{"formula": "the reaction cyclo[CH(SiI3)CHCHCHCH]* → (Cp)* + SiI3* on Si-terminated Mo5Si3(110)", "xc": "harmonic transition-state theory on RPBE//rev-vdW-DF2", "remark": "the barrier may be far too high, as the path may not begin at the reactant's lowest pose; DFT didn't follow the whole path", "log10(kf/s⁻¹) at 200 °C": 6.3, "log10(kf/s⁻¹) at 300 °C": 7.8, "log10(kf/s⁻¹) at 400 °C": 8.8, "log10 of the site-normalized backward rate constant in s⁻¹ at unit coverages, 300 °C": 7.5, "common logarithm of the reaction probability per molecule striking the surface from the gas at 300 °C": -10.9}
{"formula": "cyclo[CH2CH2CHCHCH]* → CpH* + H* on Rh(100)", "xc": "harmonic transition-state theory on r2SCAN+rVV10//rev-vdW-DF2", "remark": "the same calculation in rev-vdW-DF2 missed its lab check on barriers", "log10(kf/s⁻¹) at 200 °C": 12.0, "log10(kf/s⁻¹) at 300 °C": 12.1, "log10(kf/s⁻¹) at 400 °C": 12.2, "log10 of the site-normalized backward rate constant in s⁻¹ at unit coverages, 300 °C": 5.7}
{"formula": "the reaction Ti(CH3NCH2)(N(CH3)2)Cl2* → Ti(N(CH3)2)Cl2* + CH3NCH2* on Si/Ti-terminated Ti5Si3(0001)", "xc": "harmonic transition-state theory on rev-vdW-DF2", "remark": "this method missed its lab check on barriers; the program warned about an electronic state", "log10(kf/s⁻¹) at 200 °C": 12.0, "log10(kf/s⁻¹) at 300 °C": 12.1, "log10(kf/s⁻¹) at 400 °C": 12.2, "log10 of the site-normalized backward rate constant in s⁻¹ at unit coverages, 300 °C": 2.0}
{"formula": "the reaction RuH2(PF3)4* → RuH(PF3)4* + H* on Ru(0001) precovered with 5.7 CO per nm²", "case": "1.59 nm² cell", "xc": "harmonic transition-state theory on r2SCAN+rVV10//rev-vdW-DF2", "remark": "the same calculation in rev-vdW-DF2 missed its lab check on clean surfaces' barriers; it may split as it lands; may be too fast, as any rise to the separated fragments isn't counted", "log10(kf/s⁻¹) at 200 °C": 12.0, "log10(kf/s⁻¹) at 300 °C": 12.2, "log10(kf/s⁻¹) at 400 °C": 12.3}
{"formula": "reaction Ir(MeCp)(cod)* → Ir(cyclo[CCH2CH2CHCHCH2CH2CH])(MeCp)* + H* on Ir(111) precovered with 5.0 O per nm²", "case": "1.61 nm² cell, cod: 1,5-cyclooctadiene", "xc": "harmonic transition-state theory on RPBE//rev-vdW-DF2", "remark": "the reactant is unbound in this method, so this means little", "log10(kf/s⁻¹) at 200 °C": 0.5, "log10(kf/s⁻¹) at 300 °C": 2.7, "log10(kf/s⁻¹) at 400 °C": 4.3}
{"formula": "the reaction SiHCl3* → SiCl3* + H* on Si-terminated tetragonal MoSi2(112) precovered with 19.4 Mo per nm²", "case": "1.24 nm² cell", "xc": "harmonic transition-state theory on RPBE//rev-vdW-DF2", "remark": "an adsorbed state may be short-lived; it may split as it lands; the path may rise further; only an estimate, as no saddle converged; may be too fast, as any rise to the separated fragments isn't counted; further bonds break past the saddle", "log10(kf/s⁻¹) at 200 °C": 6.7, "log10(kf/s⁻¹) at 300 °C": 7.6, "log10(kf/s⁻¹) at 400 °C": 8.3}
{"formula": "H loss from adsorbed Ni(CH2CHCH2)2 to give Ni(CH2CHCH2)(CH2CHCH)* and H* on the Al/Ni termination of NiAl(110) in the presence of preadsorbed Ni (22.4 atoms nm⁻²)", "case": "cell cross-section 0.94 nm^2", "xc": "harmonic transition-state theory on r2SCAN+rVV10//rev-vdW-DF2", "remark": "the same calculation in rev-vdW-DF2 missed its lab check on clean surfaces' barriers; the surface itself rearranges; may include the slab's own magnetism; the layer rearranges into a higher form than its reference, and a lower one may exist; an adsorbed state may be short-lived; may be too fast, as any rise to the separated fragments isn't counted", "log10(kf/s⁻¹) at 200 °C": 2.4, "log10(kf/s⁻¹) at 300 °C": 4.1, "log10(kf/s⁻¹) at 400 °C": 5.2}
{"formula": "reaction [CH3][N]1[SiH2]2[N]([CH3])[C]12[CH3]* → [CH3][N]1[SiH]2[N]([CH3])[C]12[CH3]* + H* on Ni/Si-terminated NiSi(010) (axes b < a < c)", "xc": "harmonic transition-state theory on RPBE//rev-vdW-DF2", "remark": "a bond is so stretched that an adsorbate may be little more than its pieces", "log10(kf/s⁻¹) at 200 °C": 11.7, "log10(kf/s⁻¹) at 300 °C": 12.0, "log10(kf/s⁻¹) at 400 °C": 12.2}
{"formula": "reaction Al(CH3CH(CH2)CH3)2* → Al(CH3CH(CH2)CH3)* + CH3CH(CH2)CH3* on Al/Cu-terminated θ-CuAl2(101)", "xc": "harmonic transition-state theory on rev-vdW-DF2", "remark": "this method missed its lab check on barriers", "log10(kf/s⁻¹) at 200 °C": 7.2, "log10(kf/s⁻¹) at 300 °C": 8.1, "log10(kf/s⁻¹) at 400 °C": 8.8, "log10 of the site-normalized backward rate constant in s⁻¹ at unit coverages, 300 °C": 7.7}
{"formula": "chlorine loss from adsorbed Si2Cl6 (Si2Cl6* → SiCl2SiCl3* + Cl*) on the Si/Ti-terminated C54-TiSi2(131) slab with bulk axes a < b < c", "xc": "harmonic transition-state theory on optB88-vdW//rev-vdW-DF2", "remark": "the same calculation in rev-vdW-DF2 missed its lab check on barriers; the saddle is mainly another motion than the bond's breaking", "log10(kf/s⁻¹) at 200 °C": 11.2, "log10(kf/s⁻¹) at 300 °C": 11.4, "log10(kf/s⁻¹) at 400 °C": 11.6, "log10 of the site-normalized backward rate constant in s⁻¹ at unit coverages, 300 °C": -11.9, "common logarithm of the reaction probability per molecule striking the surface from the gas at 300 °C": 0.0}
{"formula": "reaction Al(CH3CH(CH2)CH3)2(Cp)* → Al(CH3CH(CH2)CH3)(Cp)* + CH3CH(CH2)CH3* on Al-terminated D023-ZrAl3(110)", "xc": "harmonic transition-state theory on rev-vdW-DF2", "remark": "this method missed its lab check on barriers", "log10(kf/s⁻¹) at 200 °C": 11.2, "log10(kf/s⁻¹) at 300 °C": 11.4, "log10(kf/s⁻¹) at 400 °C": 11.6, "log10 of the site-normalized backward rate constant in s⁻¹ at unit coverages, 300 °C": 6.8, "common logarithm of the reaction probability per molecule striking the surface from the gas at 300 °C": 0.0}
{"formula": "HCO* → CO* + H* step on the (001) face of Al/Cu-terminated η2-CuAl, indexed with b < c < a", "xc": "harmonic transition-state theory on r2SCAN+rVV10//rev-vdW-DF2", "remark": "the same calculation in rev-vdW-DF2 missed its lab check on barriers", "log10(kf/s⁻¹) at 200 °C": 5.5, "log10(kf/s⁻¹) at 300 °C": 7.0, "log10(kf/s⁻¹) at 400 °C": 8.1, "log10 of the site-normalized backward rate constant in s⁻¹ at unit coverages, 300 °C": 11.5}